Crystal	Space group	System	Method	Remark	Result
CaCuBi	Pnma	-	SOGGA	-	Debye temperature from elastic constants 241.7 K
SbPOCl8	Pnma	at 1 GPa	N12-SX	-	theoretical minimum direct band gap 3.337 eV
AcAgTeO6	P312	-	r²SCAN	-	volume per atom 15 Å³ per atom
Rb2VBr5	I4mm	uniaxial strain ε = -0.8% along [001]	WC	doubtful: the average over energy may be far from the value at the Fermi level itself, and can even change the other way	DOS near EF (about ±0.2 eV) 0.819 states/eV per atom
UIrGa5	P4/mmm	uniaxial strain ε = +0.5% along [100]	GGA-PBEsol	-	DOS near EF (about ±0.2 eV) 0.585 states/eV per atom; energy relative to the unstrained structure 0.280 meV per atom; axial stress under uniaxial loading (tensile positive) 1.058 GPa
GeSi2	P-3m1	-	r²SCAN	-	theoretical band gap 0.4 eV
Al5InP2As4	P3m1	-	GGA-PBEsol	-	theoretical band gap 0.7 eV
Ni3Ag	Pmm2	-	PBEsol+DMFT	-	maximum dynamically screened moment of a d shell in the paramagnetic state 0.415 μB; max. d-shell μ_inst 1.028 μB; m*/m_band 2.734
sudovikovite (PtSe2)	-	uniaxial strain ε = -1% along [11-20]	r²SCAN+D3(BJ)	-	average lateral strain 0.597 %
Bi3SbSe2Te4	Pm	-	rev-vdW-DF2	-	median ħω of optical transitions 1.875 eV
Na4GaCl5	C2/m	-	GGA-PBEsol	-	hole effective mass (harmonic mean over directions) 2.090 m0
InGaSSe	-	nanosheet, strained -0.75% along both in-plane axes	WC	-	electron effective mass m* 0.30 m0